DFT results

[r2SCAN+rVV10] KLiMgTe2(001) in I-4m2, against: InP: semi-local DFT ionization potential (IP) = 3.52 eV, depth of the conduction band minimum below the vacuum level in semilocal DFT = 0.71 eV
[r2SCAN+rVV10] RbMo2O4F5 in Pnma, (001) surface (remark: the crystal distorts in a learned potential): semi-local DFT ionization potential (IP) = 9.25 eV, depth of the conduction band minimum below the vacuum level in semilocal DFT = 5.77 eV